DFT results

RPBE at r2SCAN's lattice predicts that a S atom occupying an O lattice site in monoclinic Ga₂O₃ (q = 0, 3-coordinate O site, point group Cs) has a shortest S–Ga bond length at the defect of 2.185 Å.